DFT results

amorphous Ga-Zn oxide (Ga:Zn = 2:1), O atom (bonded to 2 Ga; 3.75 Å from the defect) at an O vacancy (charge 0; the missing O was bonded to 2 Ga and 1 Zn; nearest metals Ga at 1.4 Å, Ga at 1.7 Å, Zn at 2.3 Å, Ga at 3.1 Å and Ga at 3.1 Å)
functional: LAK on r2SCAN geometries
remark: such values missed their lab check; a learned potential made the glass
¹⁷O quadrupole coupling constant (C_Q): -5.32 MHz